Computed values

Formula & Symmetry & Case & Functional & Remark & Result & measured \\
\hline
LiAu$_2$ZnAl & P3m1 & - & SevenNet-0 (machine-learned potential) & without LO-TO splitting & highest optical phonon frequency at Γ 303 cm-1 & - \\
ilmenite-type NaNbO$_3$ & R-3 & -2% biaxial strain in the (0001) plane & r2SCAN meta-GGA & - & calculated band gap E$_g$ 4.66 eV & unstrained NaNbO3 (Pbcm): band gap = 3.4 eV (approximate typical value) \\
BaCu$_4$As$_2$ & Cmmm & -1.2% biaxial strain in the (100) plane & DFT-LDA & - & average DOS within approximately ±0.2 eV of the Fermi level 0.382 states/eV per atom & - \\
W$_2$TiSiC$_4$ & P3m1 & +1% biaxial strain in the (0001) plane & DFT (PBEsol) & - & frequency of the lowest Γ-point optical mode (negative values denote imaginary frequencies) 64.24 cm-1 & - \\